Calculated properties

Ca$_2$ZrO$_4$(111) surface in Pbam | band alignment in G0W0 (on r2SCAN's bands) | ionisation energy by G0W0 6.61 eV | electron affinity by G0W0 at the most stable face 0.38 eV